Hf<sub>6</sub>Te<sub>5</sub>SeS<sub>6</sub>, free-standing 2D crystal / DFT (PBE) (remark: doubtful: it includes the strain energy of another functional's geometry) / ΔH<sub>f</sub>: -1.2 eV per atom
Mo<sub>3</sub>SnTe<sub>8</sub> [Pm, #6], free-standing 2D crystal, 1 monolayer / DFT-LDA (remark: doubtful: it includes the strain energy of another functional's geometry) / ΔH<sub>f</sub>: 0.0 eV per atom
Rb<sub>2</sub>Sn<sub>2</sub>O<sub>3</sub> [R-3m, #166] / PBE+D3(BJ) / ΔH<sub>f</sub>: -1.5 eV per atom
ordered Bi<sub>4</sub>Te<sub>1.5</sub>Se<sub>1.5</sub> [C2/m, #12] / DFT (PBE) / ΔH<sub>f</sub>: -0.2 eV per atom
In<sub>2</sub>GaP<sub>3</sub> [Cmc2<sub>1</sub>, #36] / DFT (PBE) / ΔH<sub>f</sub>: -0.3 eV per atom
TaNb<sub>2</sub>Ru<sub>9</sub> [P-3m1, #164] / PW91 (remark: doubtful: it includes the strain energy of another functional's geometry) / ΔH<sub>f</sub>: -0.1 eV per atom
MgCd<sub>2</sub>Cl<sub>6</sub> [P-31m, #162] / PBE+D3(BJ) / ΔH<sub>f</sub>: -1.5 eV per atom
Na2Au [I4/mcm] / DFT (PBEsol) (remark: doubtful: it includes the strain energy of another functional's geometry) / ΔH<sub>f</sub>: -0.2 eV per atom
ordered Hf<sub>0.75</sub>Ti<sub>0.25</sub>C [P4/mmm, #123] / PET-MAD-S 1.6 (machine-learned potential) / ΔH<sub>f</sub>: -1.1 eV per atom
In<sub>3</sub>Al<sub>2</sub>GaSe<sub>6</sub> [Cm, #8] / PBE+D3(BJ) / ΔH<sub>f</sub>: -0.5 eV per atom
rubidium tetrafluoroaluminate [P4/mbm, #127] / rSCAN (remark: doubtful: it includes the strain energy of another functional's geometry) / ΔH<sub>f</sub>: -3.6 eV per atom
NbSnS<sub>4</sub> [C2/m, #12] / optB88-vdW (remark: doubtful: it includes the strain energy of another functional's geometry) / ΔH<sub>f</sub>: -0.8 eV per atom
Ge<sub>2</sub>ScGaTe<sub>5</sub> [P3m1, #156] / rVV10 / ΔH<sub>f</sub>: -0.4 eV per atom
Ga<sub>2</sub>AlAs<sub>2</sub>Sb [P3m1, #156] / PET-OMat-S (machine-learned potential) / ΔH<sub>f</sub>: -0.3 eV per atom
Pt<sub>2</sub>CuAl<sub>6</sub> [I4/mmm, #139] / DFT (PBE) / ΔH<sub>f</sub>: -0.7 eV per atom
cadmium zirconate [R3c, #161] / DFT (PBEsol) / ΔH<sub>f</sub>: -2.5 eV per atom
ordered ZnSe<sub>0.5</sub>S<sub>0.25</sub>Te<sub>0.25</sub> [Pm, #6] / optB88-vdW / ΔH<sub>f</sub>: -0.6 eV per atom
L10 NiFe [P4/mmm, #123] / r2SCAN+rVV10 (remark: doubtful: it includes the strain energy of another functional's geometry) / ΔH<sub>f</sub>: -0.1 eV per atom
cadmium chloride [R-3m, #166], free-standing 2D crystal, 1 monolayer / MACE-MPA-0 (machine-learned potential) (remark: doubtful: it includes the strain energy of another functional's geometry) / ΔH<sub>f</sub>: -1.2 eV per atom
MgZn5O6 [C2] / DFT (PBEsol) / ΔH<sub>f</sub>: -1.7 eV per atom
Hf<sub>2</sub>N<sub>2</sub>O [I4/mmm, #139] / DFT (PBEsol) / ΔH<sub>f</sub>: -2.3 eV per atom
geikielite (MgTiO3) [R-3] / r2SCAN meta-GGA (remark: doubtful: it includes the strain energy of another functional's geometry) / ΔH<sub>f</sub>: -3.3 eV per atom; vs observed: formation enthalpy -1572.6 kJ/mol (298.15 K, solution calorimetry)
ZrInC<sub>2</sub> [P2/m, #10] / PET-OMAD-S (machine-learned potential) / ΔH<sub>f</sub>: 0.4 eV per atom
V<sub>3</sub>Sb<sub>2</sub> [R-3m, #166] / DFT (PBEsol) / ΔH<sub>f</sub>: -0.2 eV per atom
Pt<sub>3</sub>Se<sub>5</sub>S [R3, #146] / DFT-LDA (remark: doubtful: it includes the strain energy of another functional's geometry) / ΔH<sub>f</sub>: -0.4 eV per atom
chalcopyrite AGSe [I-42d, #122] / r2SCAN meta-GGA / ΔH<sub>f</sub>: -0.5 eV per atom; vs observed: formation enthalpy -239.4 kJ/mol (298 K, EMF)
Li<sub>2</sub>In<sub>5</sub>Ag [I4/mmm, #139] / DFT (PBEsol) / ΔH<sub>f</sub>: -0.2 eV per atom
Al4Sb3As [P-43m] / MACE-MPA-0 (machine-learned potential) / ΔH<sub>f</sub>: -0.2 eV per atom
CsKPO<sub>3</sub>F [Pnma, #62] / DFT (PBEsol) / ΔH<sub>f</sub>: -2.5 eV per atom
InAlSe2Te [Cm] / DFT-LDA (remark: doubtful: it includes the strain energy of another functional's geometry) / ΔH<sub>f</sub>: -0.5 eV per atom
HfSiC<sub>2</sub> [P3m1, #156] / DFT (PBE) / ΔH<sub>f</sub>: -0.1 eV per atom
delta′-niobium nitride [P6<sub>3</sub>/mmc, #194] / DFT (PBEsol) (remark: doubtful: it includes the strain energy of another functional's geometry) / ΔH<sub>f</sub>: -1.4 eV per atom; vs observed: NbN (phase not stated): formation enthalpy -236.4 kJ/mol (298.15 K)